{"compound": "iron aluminum silicide (Fe3Al3Si)", "space_group": "No. 166", "method": "RPA@PBEsol", "remark": "doubtful: it includes the strain energy of another functional's geometry", "heat of formation [eV atom⁻¹]": -0.20}
{"compound": "CaAg5AlGa intermetallic", "space_group": "No. 63", "method": "r²SCAN-L", "remark": "doubtful: it includes the strain energy of another functional's geometry", "heat of formation [eV atom⁻¹]": -0.07}